First-principles data

Formula & System & Functional & Remark & Initial-state O 1s binding-energy shift (relative to its element's mean in the defect-free film) [eV] & Initial-state O 1s binding-energy shift (relative to the same atom without the defect) [eV] \\
\hline
InGaZnO$_{4}$ in a low-density amorphous state at 5.24 g/cm³ & O atom (bonded to 2 Ga and 1 Zn; 2.69 Å from the defect) at an O vacancy (charge +2; the missing O was bonded to 1 Ga and 2 Zn; nearest metals Zn at 2.1 Å, Zn at 3.1 Å, Zn at 3.3 Å, Zn at 3.4 Å and In at 3.4 Å) & r2SCAN meta-GGA & not checked against measurements; a learned potential made the glass; includes a lasting rearrangement of the glass; without the cell's charged background, about 0.2 eV higher per unit of positive charge; with the core hole its sign may differ & 0.24 & 0.18 \\
amorphous multicomponent oxide with In, Ga and Zn cations in a mole ratio of 4:1:1 & O atom (bonded to 2 In and 2 Zn; to 2 In and 1 Zn without the defect; 3.87 Å from the defect) at interstitial H (charge -1; as a hydroxyl; nearest metals Ga at 2.5 Å, Zn at 2.7 Å, In at 2.7 Å, Zn at 3.1 Å and In at 3.2 Å) & r2SCAN meta-GGA & not checked against measurements; a learned potential made the glass; it may ionize in a larger cell; metals trap two of the electrons, and in HSE06 such forms are almost never as stable as charge +1; without the cell's charged background, about 0.2 eV higher per unit of positive charge; with the core hole its sign may differ & -0.33 & -0.36 \\